Simulation summary

The (10-10) surface of CaMgAl [P-62m] (13.5 Å film) was studied in HSE03, where its vacuum work function equals 3.10 eV. Within HSE12s, a (0 1 0)-oriented SrSiO3 surface [Pna2_1, no. 33] (film 11.3 angstroms in thickness) is found to have an E_vac − E_CBM of 1.24 eV. a (0001)-oriented In3Zr3Sc surface [P6_3/m, no. 176] (film 12.2 angstroms in thickness) was studied in r2SCAN meta-GGA, where its calculated bandgap equals 0.00 eV. Within PBEsol+DMFT, the point defect F_{O} in MoO2 [Fm-3m, no. 225] (substitution level 1/32) is found to have a long-time d-shell moment in the paramagnet (maximum over sites) of 1.830 Bohr magnetons and a max. d-shell μ_inst of 2.167 Bohr magnetons. CoMnNbHf [F-43m, no. 216] was studied in r2SCAN meta-GGA, where its lattice constant a equals 6.210 Å, its calculated density equals 10.69 g/cm³, its ⟨d_NN⟩ equals 2.689 Å and its smallest interatomic separation equals 2.689 Å. Within GGA-PBEsol, a (10-10)-oriented GaMnTiC surface [P6_3mc, no. 186] (film 5.1 angstroms in thickness) (remark: doubtful) is found to have a highest spin magnetic moment among all atomic sites of 1.756 Bohr magnetons. Within HSE06 hybrid DFT, the point defect V_{Ti}^{×} (next to 4 Ge, 6 Si and 4 Ta) in Ta2Ti2Ge3Si5 [C2, no. 5] (24-atom simulation cell) is found to have a near-Fermi-level density of states (DOS, window half-width ≈ 0.4 eV) of 0.229 states/eV per atom. Within GGA-PBEsol, Sn2Zn2CaBa [Imm2, no. 44] is found to have a mean nearest-neighbour (NN) distance of calcium for a coordination number of 12 of 3.471 Å. Within r2SCAN meta-GGA, the point defect Al_{Ge} (4-fold site) in Zn4AgLa2Ge3 [C222, no. 21] (substitution level 1/9) is found to have a substitutional energy of -0.06 eV. Rh5Cu [C2/m] was studied in HISS, where its calculated bandgap equals 0.00 eV. Within r2SCAN meta-GGA, a neutral B interstitial in BaSrCa2Pt [P4/mmm] (30-atom cell) is found to have a maximum change in position of a host atom of 0.254 Å. Within r2SCAN meta-GGA, a neutral Ca vacancy (site 2 of 3) in Ca5In [P4/mmm] (24-atom cell) is found to have a mean outward NN displacement Δr around the defect of -0.408 Å and a maximum change in position of a host atom of 0.411 Å. Within r2SCAN meta-GGA, the (110) surface of Ti4MnRh3 [P4/mmm] (6.3 Å film) is found to have a vacuum work function of 4.37 eV. The point defect V_{S}^{×} (next to 2 Cu and 2 Rh) in Cu3Rh3S8 [R-3m, no. 166] (28-atom simulation cell) was studied in r2SCAN+D3(BJ)+SOC, where its near-Fermi-level density of states (DOS, window half-width ≈ 0.4 eV) equals 0.533 states/eV per atom. Within HSE06 hybrid DFT, GaHgZnV [Pmmm, no. 47] is found to have a near-Fermi-level density of states (DOS, window half-width ≈ 0.4 eV) of 0.259 states/eV per atom, a VRH shear modulus G of 56.93 GPa, an aggregate Young's modulus Y (VRH) of 147.6 GPa, an energy of mixing ΔE_mix (reference states: VZn2Ga and VHg2Ga, both in space group P4/mmm) of 5.287 meV/atom, an isotropic Poisson ratio (VRH) of 0.297 and a polycrystalline longitudinal elastic wave velocity v_l of 4.392 km s⁻¹. Nb substituting for Hf (site 5 of 5) in Hf5Se7Te3 [P3m1] (1 in 15) was studied in rVV10, where its substitutional energy equals 1.61 eV. Within vdW-DF-cx, SnMg2SiN4 [I-42m, no. 121] is found to have an E_f of -0.84 eV/atom. Within PBEsol+D3(BJ), a (1 1 0)-oriented CuNaC2 surface [P4/mmm, no. 123] (film 10.5 angstroms in thickness) (remark: doubtful: it includes the strain energy of another functional's geometry) is found to have a surface formation energy of 0.36 J/m2. Ni12CoRh3 [P4/mmm, no. 123] was studied in GGA-PBEsol, where its E_f equals 0.04 eV/atom. Within r2SCAN meta-GGA, the point defect N_{i}^{×} in VTaN [P3m1, no. 156] (27-atom simulation cell) is found to have a maximum change in position of a host atom of 0.217 Å. RuFeHfSr3O9 [P3m1, no. 156] was studied in DFT-LDA, where its calculated bandgap equals 0.00 eV. The point defect V_{W}^{×} (site 2 of 2) in WNb2TiC2 [Pm, no. 6] (24-atom simulation cell) was studied in BEEF-vdW, where its near-Fermi-level density of states (DOS, window half-width ≈ 0.4 eV) equals 0.642 states/eV per atom. The point defect V_{Ge}^{×} (site 3 of 3) in BaSi2-type SrGe2 (24-atom host supercell, Ge-rich regime) was studied in DFT-LDA (remark: doubtful: it includes the strain energy of another functional's geometry), where its formation enthalpy equals 1.38 eV. Within HISS, a (1 0 0)-oriented GaInS2 surface [C2/c, no. 15] (film 11.7 angstroms in thickness) (remark: doubtful: it includes the strain energy of another functional's geometry) is found to have a surface formation energy of 0.01 J/m2.